At the r²SCAN level, interstitial sulfur atom at a pure-edge Lomer dislocation in Si in Fd-3m, no. 227 (Burgers vector 1/2⟨110⟩, line along ⟨110⟩, glide plane (001), core structure: 5/7 ring, one defect per 15.4 Å of line) (remark: the crystal between the cell's cores is strongly sheared) shows a nearest-neighbor distance of S at the dislocation core, charge state 0 of 2.13 Å, a Loewdin partial charge of the sulfur atom at the dislocation core, for overall defect charge 0 of -0.28 e, a lowest-energy site to core center distance (q = 0) of 1.7 Å and a ΔV/V (Voronoi) of its most favorable site in the clean core (q = 0) of 9.0 %. According to optB88-vdW on rev-vdW-DF2 geometries, an ordered monolayer of the phosphonic acid C6H6F9O3P (R-PO(OH)2 → RPO3H* + ½ H2, R = 1H,1H,2H,2H-perfluorohexyl) on bare Cu(111) substrate (2.6 molecules/nm², 1 per cell) (remark: not checked against measurements; noisy by about 0.05 eV) has a WF of the uncoated surface of 5.09 eV. At the scalar-relativistic r2SCAN level, a free pair of neutral krypton and lanthanum atoms (state: lowest found, energy reference: free atoms) (remark: not checked against measurements; r2SCAN's free La atom has a configuration that isn't the lowest in CCSD(T)) shows an E_int at R = 1.1 Å of 176.2 eV, an E_int at R = 1.2 Å of 123.8 eV, an E_int at R = 1.3 Å of 87.07 eV, an E_int at R = 1.4 Å of 61.33 eV, an E_int at R = 1.5 Å of 43.41 eV and an E_int at R = 1.6 Å of 30.97 eV. At the RPBE on r2SCAN+rVV10 geometries level, a shorted capacitor of tetragonal (P4mm) BaTiO3 (001) between RuO2-ended SrRuO3(001) electrodes (17 cation planes thick, ending in BaO, cubic perovskite SrRuO3 strained to fit the film, abrupt single-domain model, with Ca in place of all the outermost cations at its top interface, polarized toward the top interface) (remark: the same calculation in HSE06 missed its lab check; sensitive to spin; a band edge may be pinned at the Fermi level) shows a Φn (P pointing away from the interface) of 0.89 eV, an electron barrier height for polarization directed toward the interface of 0.20 eV, a hole injection barrier at the electrode from which the polarization points away of 1.00 eV and a hole barrier height for polarization directed toward the interface of 1.68 eV. At the LAK on r2SCAN geometries level, a Zn atom (bonded to 5 O; 2.44 Å from the defect) at an O vacancy holding two H (charge +2; as one H on metal and a hydroxyl; the missing O was bonded to 2 In, 1 Ga and 1 Zn; nearest metals Zn at 1.9 Å, In at 2.2 Å, Ga at 2.4 Å, In at 2.6 Å and Zn at 3.2 Å) in amorphous In-Ga-Zn oxide (In:Ga:Zn = 2:1:2) (remark: such values missed their lab check; a learned potential made the glass; the sign means little, as η is near 1) shows a QCC C_Q for Zn-67 of 5.0 MHz. At the a mean-field microkinetic model on optB88-vdW//rev-vdW-DF2 (worse than guessing on published processes) level, MoSi2 thermal ALD with alternating MoO2Br2 and Si3H8 pulses, MoO2Br2 first, on Si-terminated tetragonal MoSi2(112) (doses: 10 Pa for 2 s then 100 Pa for 10 s, with 5 s purges) (remark: this model missed its lab check; some by-products' volatility is assumed; saturation is unsure, as dense layers rebuild the surface; no growth of MoSi2, with solid SiO2 favoured; that may be false, as this functional puts deposition too far uphill) shows a net GPC (Mo, 300 °C) of 0.00 atoms/nm², a net GPC (Si, 300 °C) of 0.00 atoms/nm², a net GPC (Mo, 400 °C) of 0.00 atoms/nm² and a net GPC (Si, 400 °C) of 0.00 atoms/nm². According to r²SCAN, Se diffusion along the Σ5(310)[001] STGB in fcc Ag (remark: this method missed its lab check) has an E(substitutional Se) − E(most stable Se state there) of 0.00 eV, an excess energy of the Se_Ag–V_Ag defect complex over the most favorable Se state there of 0.37 eV and a ΔE of the Se interstitial or interstitialcy vs. the most stable Se configuration there of 0.24 eV. According to r²SCAN, an In atom (bonded to 5 O and 1 H; to 6 O without the defect; 2.00 Å from the defect) at an O vacancy holding two H (charge +2; as one H on metal and a hydroxyl; the missing O was bonded to 4 In; nearest metals In at 1.9 Å, In at 2.2 Å, In at 2.3 Å, In at 2.5 Å and In at 3.7 Å) in amorphous In2O3 (remark: such values missed their lab check, which had only other elements; a learned potential made the glass) has a C_Q(¹¹⁵In) of 216 MHz and an electric field gradient asymmetry parameter of 0.48. At the PBE0-D3(BJ) level, the gas-phase reaction Sr(Me-amd)2 + H2O → Sr(OH)(Me-amd) + HMe-amd (Me-amd: N,N'-dimethylacetamidinato) (remark: not checked against measurements; the saddle lies below the separated products; the reactants first form a complex; the barrier from the reactants' complex may be much higher) shows a one-step enthalpic barrier at 298 K, measured from the isolated reactants of -74.8 kJ mol⁻¹ and a S(TS) − ΣS(separated reactants) at 298 K and 1 bar, one step of -146 J/(mol K). At the LAK + Landauer transport level, the Ir2Si-terminated MnP-type IrSi(101) / 7 atomic planes of N-terminated rock-salt TiN(111) / Ir2Si-terminated MnP-type IrSi(101) junction (listed from the bottom up, matched at 4:14:4 surface cells, strained by up to 1.5%, each crystal's close-packed rows turned from the last one's by 9° then 9°, the two leads aligned) (remark: the same calculation in r2SCAN missed its lab check on sharp joins of pure metals; an idealized interface; may not be converged) shows an area-specific resistance of 12.0 fΩ m², a 1 − T̄ (T̄ = mean electron transmission probability) of 73.9 % and a G/A (Landauer) of 0.06147 ×10¹⁵ S/m². At the RPBE//rev-vdW-DF2 level, the reaction HBr* → Br* + H* on Si-terminated C54-TiSi2(111) precovered with 8.8 Br per nm² (slab cell with a surface area of 1.36 nm²) (remark: the layer has a lower arrangement that the search missed; the surface itself rearranges; the layer rearranges into a higher form than its reference, and a lower one may exist; the search may have missed a lower arrangement of the layer; may include a further rebuilding of the surface; the layer is metastable; the clean surface's value is doubtful) shows a difference in gas-referenced transition-state energy between the covered and clean surfaces (covered − clean) of 1.22 eV. At the RPBE level, V_Co-V_Si divacancy in CoSi in P213, no. 198 (remark: not checked against measurements) shows an E_bind for Si vacancy and Co vacancy (isolated defects minus complex) of 0.23 eV. At the PBE0-D3(BJ)//ωB97X-D3(BJ) level, gaseous RuEt⁻ (triplet, anion of: ethylruthenium) shows an E_elec(S = 2) − E_elec(S = 1) of 0.42 eV. At the r²SCAN level, a Sn_{Zn}-Si_{Zn} pair in ZnO (charge state +2) (remark: such values missed their lab check, which had only other elements) shows an initial-state contribution to the Zn 2p XPS binding-energy shift from the pristine crystal, averaged over 2 atoms 2.7 Å from the defect centre of 1.09 eV, an initial-state contribution to the Zn 2p XPS binding-energy shift from the pristine crystal, averaged over 2 atoms 2.9 Å from the defect centre of 1.33 eV, a defect-induced change in the 2p binding energy of one zinc atom 4.0 Å from the center of the defect (initial-state model, relative to the perfect crystal) of 0.89 eV, an initial-state Zn 2p ΔBE referenced to the defect-free host (1 atom, distance to defect center 4.1 Å, algebraic minimum over 2 nonequivalent sites at that distance) of 1.02 eV, an initial-state Zn 2p core-level shift (CLS, binding-energy scale) from pristine bulk for one atom in the shell 4.1 Å from the defect center, higher in value of the shell's 2 site classes of 1.13 eV and a defect-induced change in the 2p binding energy of one zinc atom 4.2 Å from the center of the defect (initial-state model, relative to the perfect crystal) of 1.02 eV. According to r2SCAN+rVV10//rev-vdW-DF2, the Pt(PF3)4* → Pt(PF3)3* + PF3* step on the Si-terminated PtSi(011) surface, indexed with b < a < c (remark: this method puts whole depositions too far uphill) has a reaction energy for separately adsorbed reactants and products of -1.00 eV. According to r²SCAN, (O2)_i in amorphous In–Ga–Zn–O (In:Ga:Zn = 10:1:1) (at a site next to a void, relaxing in charge state 0 to triplet O2 with one O–Zn bond of 2.49 Å and the other O not bonded to any metal, Fermi level at the CBM, relative to O2 gas) (remark: a learned potential made the glass; not checked against measurements, and a related check on crystals missed; without dispersion; one site in one model) has an E_form, charge state 0 of 0.60 eV.